Computed values

| crystal | symmetry | case | theory | remark | result |
|---|---|---|---|---|---|
| BN | - | Ta migration by the interstitial mechanism, zinc-blende, charge +2, unpaired electrons: 1 | r2SCAN | this method missed its lab check | 3D migration barrier 2.36 eV |
| zircon-type ScVO4 | I41/amd | Sc vacancy, in the growth that favours it most | r2SCAN with HSE06 band edges | - | formation energy ΔE$_f$ with the Fermi level at the center of the bandgap 4.58 eV |
| Zr8N7 | C2/m | (100) surface, ending in 4 Zr over 4 N | r2SCAN | - | work function φ 4.5 eV |
| GaAs | - | defect pair of indium substituting for gallium and hydrogen at an interstitial site | HSE06 | - | (+/-) level relative to the valence band maximum 0.88 eV; (+/-) level's depth below the conduction band minimum 0.47 eV |
| Ba3Ca2Si2N6 | C2/c | Pm on Ca's site | HSE06 | further charges may be stable; 4f levels left out | (+/0) level relative to the valence band maximum 2.27 eV; (+/0) level's depth below the conduction band minimum 0.36 eV |
| (111) monoclinic Mg$_3$PtO$_2$(BO$_3$)$_2$ surface | C2/m, no. 12 | terminated by O over a half layer of Mg$_2$B$_2$, 2 O, O and MgPt | r2SCAN | - | specific surface energy 1.4 J/m^2 |
| orthorhombic CdZn$_4$Te$_4$S | Imm2, no. 44 | vacant cadmium site, in the growth that favours it most | r2SCAN+rVV10 with HSE06 band edges | further charges may be stable | formation energy ΔE$_f$ with the Fermi level at the center of the bandgap 0.68 eV |
| scheelite ZrGeO$_4$ | - | holmium substituting for zirconium | r2SCAN with HSE06 band edges | further charges may be stable | number of unpaired non-4f electrons (q = 0) 1; number of unpaired non-4f electrons (q = -1) 0.00 |